| Compound | Space group | System | Theory | Result |
|---|---|---|---|---|
| Pb2GeSi7 | R3m | - | DFT (r2SCAN) | lowest Γ-point phonon frequency excluding acoustic modes (imaginary reported as negative) 33.78 cm-1 |
| tetragonal Sn4CdSeTe4 | I4mm, no. 107 | - | PET-OMAD-S (machine-learned potential) | lowest Γ-point phonon frequency excluding acoustic modes (imaginary reported as negative) -47.79 cm-1 |
| orthorhombic Ni5Fe | Cmmm, no. 65 | at the lattice parameters of PdNi5 | DFT-PBEsol | lowest Γ-point phonon frequency excluding acoustic modes (imaginary reported as negative) 171.5 cm-1 |
| tetragonal GaAg2BO4 | I-4, no. 82 | (001) plane strained biaxially by +1.5% | DFT-PBEsol | lowest Γ-point phonon frequency excluding acoustic modes (imaginary reported as negative) 54.90 cm-1 |
| rhombohedral AuLaO2 | R-3m, no. 166 | - | DFT-PBEsol | lowest Γ-point phonon frequency excluding acoustic modes (imaginary reported as negative) 82.85 cm-1; ⟨ε∞⟩ 5.239; polarization-averaged long-wavelength refractive index 2.289; birefringence (ne − no) -0.032 |
| Na2GeClBr3 | Immm | - | BEEF-vdW | lowest Γ-point phonon frequency excluding acoustic modes (imaginary reported as negative) -175.6 cm-1 |
| cubic ordered PtAl0.25Ga0.75Ge | P-43m, no. 215 | +2% [001] uniaxial strain | DFT (r2SCAN) | lowest Γ-point phonon frequency excluding acoustic modes (imaginary reported as negative) 81.70 cm-1 |
| tetragonal PdCuP | P4/nmm, no. 129 | - | DFT-PBEsol | lowest Γ-point phonon frequency excluding acoustic modes (imaginary reported as negative) 37.34 cm-1 |
| cubic GaCoPdTi | F-43m, no. 216 | - | DFT-PBEsol | lowest Γ-point phonon frequency excluding acoustic modes (imaginary reported as negative) 111.6 cm-1 |
| triclinic Ta2BiInO8 | P-1, no. 2 | - | hybrid DFT (HSE06) | lowest Γ-point phonon frequency excluding acoustic modes (imaginary reported as negative) 49.29 cm-1 |
| Mo6ZnSi | Pm-3 | - | DFT-PBEsol | lowest Γ-point phonon frequency excluding acoustic modes (imaginary reported as negative) 156.9 cm-1; e-ph coupling constant 0.380; electronic mean free path at T = 300 K 6.254 nm |
| cubic Cu4NbIn | F-43m, no. 216 | - | hybrid DFT (HSE06) | lowest Γ-point phonon frequency excluding acoustic modes (imaginary reported as negative) 91.10 cm-1 |
| Ag2Cu3Al2 | C2/m | -3% uniaxial strain along [001], other dimensions held | DFT (r2SCAN) | lowest Γ-point phonon frequency excluding acoustic modes (imaginary reported as negative) 78.35 cm-1 |
| monoclinic SnPbSSe | Cm, no. 8 | - | DFT-PBEsol | lowest Γ-point phonon frequency excluding acoustic modes (imaginary reported as negative) 33.22 cm-1 |
| WHf3S8 | P-6m2 | - | optB88-vdW | lowest Γ-point phonon frequency excluding acoustic modes (imaginary reported as negative) 31.21 cm-1 |
| orthorhombic AgCo2Zr2 | Immm, no. 71 | (001) plane strained biaxially by +0.75% | DFT (r2SCAN) | lowest Γ-point phonon frequency excluding acoustic modes (imaginary reported as negative) 108.4 cm-1 |